DFT results

amorphous indium gallium zinc oxide with an atomic ratio of In:Ga:Zn = 1:1:4, O atom (bonded to 1 Ga and 3 Zn; 3.73 Å from the defect) at interstitial H (charge +1; as a hydroxyl; nearest metals In at 2.5 Å, Zn at 2.5 Å, Zn at 2.5 Å, Zn at 2.7 Å and In at 2.8 Å)
functional: HSE06 on r2SCAN geometries
remark: such values missed their lab check; a learned potential made the glass; includes a lasting rearrangement of the glass
quadrupole coupling C_Q of ¹⁷O: -2.72 MHz

amorphous In-Ga oxide (In:Ga = 1:1), O atom (bonded to 1 In and 2 Ga at 1.82 to 2.20 Å), defect-free, quenched sample 2
functional: LAK on r2SCAN geometries
remark: such values missed their lab check; a learned potential made the glass
quadrupole coupling C_Q of ¹⁷O: 4.04 MHz

underdense amorphous InGaZnO$_{4}$ of density 5.24 g/cm³, O atom (bonded to 1 In and 2 Ga; to 2 In and 2 Ga without the defect; 2.86 Å from the defect) at an O vacancy holding two H (charge 0; as two H on metals; the missing O was bonded to 2 In and 2 Zn; nearest metals Zn at 2.1 Å, In at 2.2 Å, Zn at 2.6 Å, In at 3.2 Å and Ga at 3.4 Å)
functional: LAK on r2SCAN geometries
remark: such values missed their lab check; a learned potential made the glass; includes a lasting rearrangement of the glass; the sign means little, as η is near 1
quadrupole coupling C_Q of ¹⁷O: -2.56 MHz

amorphous indium gallium zinc oxide with an atomic ratio of In:Ga:Zn = 1:1:2, O atom (bonded to 2 In and 2 Zn; 2.94 Å from the defect) at an O vacancy holding two H (charge 0; as two H on metals; the missing O was bonded to 1 In, 1 Ga and 2 Zn; nearest metals In at 1.9 Å, Zn at 2.4 Å, Zn at 2.4 Å, Ga at 2.7 Å and Zn at 3.4 Å)
functional: HSE06 on r2SCAN geometries
remark: such values missed their lab check; a learned potential made the glass; includes a lasting rearrangement of the glass; the sign means little, as η is near 1
quadrupole coupling C_Q of ¹⁷O: 1.18 MHz